DFT results

In experiments on InAs (F-43m), the ionisation energy is 5.42 eV. HSE03 predicts that wurtzite InAs(10-10) surface (t_film = 14.9 Å) has an ionization energy of 5.09 eV. PBE predicts that In3PAsSb (Cm) has a Hill-averaged shear modulus G_H of 24.28 GPa, a Young's modulus (Voigt–Reuss–Hill average) of 62.13 GPa, an isotropic Poisson ratio (VRH) of 0.279 and a theoretical Vickers hardness (H_v, empirical model) of 3.667 GPa. rVV10 predicts that β-TaNO(001) surface (P21/c) (t_film = 10.3 Å) has an ionization energy of 7.10 eV. SevenNet-l3i5 (machine-learned potential) predicts that Ag3Pb (Fm-3m) has a mean atomic volume of 20.9 Å³/atom. HSE06@PBE predicts that a free-standing 2D crystal of ordered GeS0.25Se0.25Te0.5 (Pm) (1L) has a theoretical E_g (direct) of 1.161 eV. WC predicts that a neutral Si-on-Ge antisite in GeSi2O6 (C2) (36-atom cell, from the pure elements) (remark: doubtful: it includes the strain energy of another functional's geometry) has a formation energy of -3.72 eV. PBEsol gives MgCd2C3N6 (C2/m) (remark: doubtful) a m_e* of 0.70 m_0. PBEsol+D3 gives a free-standing 2D crystal of ordered CdI1.5Cl0.5 (R-3m) (2-layer) an ionization energy of 6.29 eV. PBEsol predicts that Ta2O5(001) surface (C2/m) (t_film = 6.9 Å) has an ionization energy of 6.19 eV. LDA predicts that B1 ZrN(001) surface (t_film = 6.8 Å) (remark: doubtful: it includes the strain energy of another functional's geometry) has a specific surface energy of 1.81 J/m^2. PBE gives CdNi2O4 (Fd-3m) (remark: doubtful: it includes the strain energy of another functional's geometry) a ΔE_f of -0.83 eV atom⁻¹. HSE06 gives LiSbSe2 (I41/amd) a theoretical energy gap of 0.00 eV. PBEsol gives a neutral La vacancy in rhombohedral LaGaO3 (R-3c) (30-atom supercell) a total spin magnetic moment of the cell of 3 μB and a largest single-site spin moment (m_max) of 0.380 μB. PBE predicts that As replacing Se (next to 3 Co and 1 Cu) in CuCo4AlSe8 (F-43m) (with 12.5% arsenic) has a theoretical electronic gap between occupied and empty levels of 0.000 eV. PBE0@PBE gives Au6AsPS6 (R3) a theoretical energy gap of 2.91 eV. LDA predicts that Bi replacing Sn (site 2 of 2) in PbSn2O3 (P21/m) (on 1 of 8 sublattice sites) (remark: doubtful: it includes the strain energy of another functional's geometry) has a substitutional energy of 1.30 eV.